bare Ru(0001), reaction SiH2(NEt2)2 → SiH(NEt2)2* + H* (SiH2(NEt2)2 = bis(diethylamino)silane) at a full inhibitor layer of aniline (bound by aniline → C6H6N* + ½ H2; 1.9 per nm²), less one molecule per cell,, 1.57 nm² cell, gas at 10 Pa by transition-state theory on optB88-vdW//r²SCAN+rVV10 (remark: not checked against measurements; from a constrained structure, not a true saddle; with estimated vibrations) -> base-10 logarithm of the reverse rate coefficient in s⁻¹ at 250 °C 11.1, log10 of the reactive uptake coefficient at 250 °C 0.0
α-cristobalite SiO₂(101) terminated by 4.9 non-geminal single silanol groups per nm², reaction O-W(NtBu)2(NMe2)* + H2O → O-W(NtBu)2(OH)* + HNMe2 (co-reactant's ligand exchange; following O-H* + W(NtBu)2(NMe2)2 → O-W(NtBu)2(NMe2)* + HNMe2; the grafted W is bonded to one O of the surface), 1.63 nm² cell by transition-state theory on RPBE//r²SCAN+rVV10 (remark: r2SCAN+rVV10 missed its lab check on barriers; the products lie above the transition state) -> common logarithm of the barrier-crossing frequency per free site, in s⁻¹, from the gas at 1 Torr and 100 °C -6.8, common logarithm of the barrier-crossing frequency per free site, in s⁻¹, from the gas at 1 Torr and 200 °C -5.1, common logarithm of the barrier-crossing frequency per free site, in s⁻¹, from the gas at 1 Torr and 300 °C -4.1, common logarithm of the barrier-crossing frequency per free site, in s⁻¹, from the gas at 1 Torr and 400 °C -3.3, common logarithm of the rate constant in s⁻¹ for the adsorbed reactant to cross the barrier at 100 °C 1.0, common logarithm of the rate constant in s⁻¹ for the adsorbed reactant to cross the barrier at 200 °C 3.3
polar orthorhombic (Pca21) ZrO₂ with Sm on 18.8% of the cation sites and compensating vacancies on 4.69% of the O sites, stress-free, one quasi-random Zr26Sm6O61 cell by GGA-PBEsol (remark: not checked against measurements; the polar phase is strongly distorted) -> Hill-averaged bulk modulus 186 GPa, VRH shear modulus 77 GPa
a-HfO₂ slab with 6.7 surface OH per nm², reaction O-H* + HfCpCl3 → O-HfCl3* + CpH (HfCpCl3 = trichloro(cyclopentadienyl)hafnium), 1.19 nm² cell by r²SCAN+rVV10 (remark: one patch of a glass that a learned potential made) -> r(Hf–O) for the bond formed, product structure 1.86 Å